First-principles data

| formula | system | theory | transition-state C–H bond length for the bond being broken [Å] | ν‡ (magnitude of the imaginary frequency, fixed slab) [1/cm] | net QTAIM charge on the adsorbate in the transition state [e] | E_ZPE(TS) − E_ZPE(IS) [eV] |
|---|---|---|---|---|---|---|
| the reaction HCOOH* → COOH* + H* on Rh(111) precovered with 1.3 acac per nm² | 1.57 nm² cell, acac: acetylacetonate | rev-vdW-DF2 | 1.32 | 409 | -0.21 | -0.12 |